## Sc3RuC4/CdTe(001) Schottky contact
r2SCAN meta-GGA results
interface energy: -0.33 J/m²

## LaPd3/Ge(110) Schottky contact
r2SCAN meta-GGA results
interface energy: 0.08 J/m²

## Sc3RuC4/AlGaN2(0001) Schottky contact
r2SCAN meta-GGA results
interface energy: -0.04 J/m²

## YIr2/N-terminated diamond(110) Schottky contact
r2SCAN meta-GGA results
interface energy: 6.06 J/m²

## Ti5Ge3 on ZnSe(001)
r2SCAN meta-GGA results
interface energy: 0.36 J/m²

## Sb/ZnS(110) Schottky contact
r2SCAN meta-GGA results
interface energy: 0.65 J/m²

## ScAs/InP(110) Schottky contact
r2SCAN meta-GGA results
interface energy: 0.80 J/m²

## Sc/3C-SiC(100) Schottky contact
r2SCAN meta-GGA results
interface energy: 0.15 J/m²

## PdSi/Si(111) Schottky contact, with As segregation
r2SCAN meta-GGA results
interface energy: 0.92 J/m²

## Ru2Si/Si(100) Schottky contact, with Li segregation
r2SCAN meta-GGA results
interface energy: -0.34 J/m²

## TiGe2/ZnTe(001) Schottky contact
r2SCAN meta-GGA results
interface energy: 0.98 J/m²

## LaGe/BP(001) Schottky contact
r2SCAN meta-GGA results
interface energy: 0.02 J/m²

## InP3/GaP(110) Schottky contact
r2SCAN meta-GGA results
interface energy: 0.71 J/m²

## Tl/BeTe(001) Schottky contact
r2SCAN meta-GGA results
interface energy: 0.17 J/m²

## NbSi2/GaSb(100) Schottky contact
r2SCAN meta-GGA results
interface energy: 1.39 J/m²

## WC/Ga2AsSb(001) Schottky contact
r2SCAN meta-GGA results
interface energy: 2.57 J/m²

## PtSi/Si(110) Schottky contact, with Sn segregation
r2SCAN meta-GGA results
interface energy: 0.74 J/m²

## PtZn on GaN(0001)
r2SCAN meta-GGA results
interface energy: 1.22 J/m²

## Tl/β-Ga2O3(010) Schottky contact
r2SCAN meta-GGA results
interface energy: 1.51 J/m²

## V2Ga5/GaAs(100) Schottky contact
r2SCAN meta-GGA results
interface energy: 1.04 J/m²

## Pd/ZnSe(001) Schottky contact
r2SCAN meta-GGA results
interface energy: 0.61 J/m²

## Ga/Si(100) Schottky contact
r2SCAN meta-GGA results
interface energy: 0.93 J/m²

## HfGa2/AlN(0001) Schottky contact
r2SCAN meta-GGA results
interface energy: 1.99 J/m²

## K/F-terminated diamond(110) Schottky contact
r2SCAN meta-GGA results
interface energy: -4.79 J/m²